DFT results

HISS run on Ti2Pt2NiCuAl2 [P-4m2], Zn_Cu, 1 of 4 replaced finished: average DOS within approximately ±0.4 eV of the Fermi level = 0.345 states/eV per atom
r²SCAN+rVV10+SOC run on ScCu9In2 [C2/m], V_Cu^{0} (site 3 of 3), 36 atoms/cell finished: average DOS within approximately ±0.4 eV of the Fermi level = 0.465 states/eV per atom
optB88-vdW run on TaWS2Se2 [R3m], V_S^{0} (next to 3 W), 24 atoms/cell finished: average DOS within approximately ±0.4 eV of the Fermi level = 0.417 states/eV per atom
rev-vdW-DF2 run on Mg2La [P63/mmc], neutral Mg vacancy (site 1 of 2), 36-atom cell finished: average DOS within approximately ±0.4 eV of the Fermi level = 1.115 states/eV per atom